HSE06 predicts that the complex formed by zirconium at the hafnium position and a copper interstitial in monoclinic HfO<sub>2</sub> (charge 0, spin 1/2, about C1 symmetry, nucleus: O with 3 Hf at 2.10 to 2.29 Å, 1 Cu at 2.19 Å and 1 Zr at 2.24 Å, 2.24 Å from the atom with the most spin) (remark: this charge is never the stable one) has a principal component of A(¹⁷O) with the smallest absolute value of -30.6 MHz, a ¹⁷O principal hyperfine coupling constant (middle by magnitude) of -31.0 MHz, a ¹⁷O HFC principal value A<sub>ii</sub> (greatest in magnitude) of -60.8 MHz and a core-polarisation term of the isotropic ¹⁷O HFCC of 7.36 MHz.